formula; symmetry; case; theory; result
Ni3C; R-3c; Al substituting for Ni, 16.7% Al; DFT-LDA; average DOS within approximately ±0.4 eV of the Fermi level 0.395 states/eV per atom
BaLaO6Ti2; P4/mmm; -; r2SCAN+SOC; average DOS within approximately ±0.4 eV of the Fermi level 0.278 states/eV per atom
CoHfSi; Pnma; Al_Co, with 12.5% aluminum; DFT (PBEsol); average DOS within approximately ±0.4 eV of the Fermi level 0.636 states/eV per atom
Co3Ni3Si4; Pmm2; neutral Va_Ni (next to 2 Co, 3 Ni and 6 Si), 30-atom supercell; HSE06 hybrid DFT; "average DOS within approximately ±0.4 eV of the Fermi level 0.257 states/eV per atom; spin polarization near the Fermi level -1.38 %; total spin magnetic moment of the cell 12.08 Bohr magnetons; highest spin magnetic moment among all atomic sites 1.893 Bohr magnetons"
BaFO2; R3m; -; DFT (PBEsol); average DOS within approximately ±0.4 eV of the Fermi level 0.799 states/eV per atom
C15Hf2Nb16; P1; short dopant–dopant distance; r2SCAN meta-GGA; average DOS within approximately ±0.4 eV of the Fermi level 0.302 states/eV per atom
Y3Fe4Si4; I-43m; -; MS-PBEl; average DOS within approximately ±0.4 eV of the Fermi level 0.795 states/eV per atom
Al5AsSe4; Immm; -; r2SCAN meta-GGA; "average DOS within approximately ±0.4 eV of the Fermi level 0.319 states/eV per atom; G_Hill 37.24 GPa; polycrystalline Young's modulus (Hill) 95.30 GPa; VRH Poisson's ratio 0.280; longitudinal sound velocity v_l (polycrystalline) 5.228 km/s; shear sound speed (polycrystalline) 2.892 km/s"
Al2C4Hf5Nb; P3m1; -; DFT (PBEsol); average DOS within approximately ±0.4 eV of the Fermi level 0.282 states/eV per atom
Ag14AuBi; Amm2; neutral Bi_Ag (site 5 of 7), 32-atom supercell; HSE06 hybrid DFT; average DOS within approximately ±0.4 eV of the Fermi level 0.225 states/eV per atom
CaCu2O4Sb2Se2; P-1; As_Se, 1 in every 8 substituted; r2SCAN+D3(BJ); average DOS within approximately ±0.4 eV of the Fermi level 0.324 states/eV per atom
Al5Ba4GaSr; P-6m2; In_Ga, 1 in every 4 substituted; HSE03; average DOS within approximately ±0.4 eV of the Fermi level 0.578 states/eV per atom